First-principles data

- MgZnO2, (001) film, about 12 Å thick ({110} on the underlying cubic axes), with Sn for the outermost Zn: DFT-PBEsol mean nearest-neighbour distance 2.094 Å, distance between the outermost atomic planes 11.26 Å, distance from a substituted site to the nearest host atom in the film 2.190 Å
- Ti3Pd3Ge2Si, film with its surfaces parallel to the (10-10) planes, thickness ≈ 11 Å, indices referred to the ordered cell, Pt substituted for the outermost Ge: DFT-HSE06 net spin moment 0.3 μB/atom
- MgAg2TiSe4 [I-4, #82]: MACE-MPA-0 (machine-learned potential) min. optical phonon freq. at Γ (imag. as negative) 32.69 1/cm
- NbSe2IBr [P-1, #2], two-dimensional (2D) nanosheet, number of layers: 2: r²SCAN+rVV10 CBM depth below vacuum 4.2 eV
- In5NAs4 [Imm2, #44]: BEEF-vdW density of states within about 0.4 eV of the Fermi energy 0.057 states/eV per atom
- CaAuInGa [C2/m, #12], (110) slab, 8.2 Å slab: DFT-PBEsol WF 3.1 eV
- TaNbCAs [P-6m2], Bi substituting for As (next to 6 Nb), 1 in 8: DFT-r2SCAN density of states within about 0.4 eV of the Fermi energy 0.337 states/eV per atom
- PdNi5 [P-6m2]: DFT-HSE06 theoretical Eg 0.0 eV
- LT-zirconium molybdate: DFT-PBEsol heat of formation -2.4 eV/atom
- LaPtAs [P-6m2, #187], (11-20) slab, 8.7 Å slab: N12 density of states within about 0.2 eV of the Fermi energy 0.433 states/eV per atom
- InSiTe3 [P-31m], W substituting for In, 1 in 6: DFT (LDA) (remark: doubtful: the moment doesn't fit the electron count, so bands are partly filled on this k-mesh) theoretical E_gap (HOMO-LUMO) 0.000 eV
- Ba2MgAsSb, film with its surfaces parallel to the (100) planes, thickness ≈ 10 Å, indices referred to the ordered cell, Sr substituted for the outermost Ba: HSE12s theoretical Eg 1.2 eV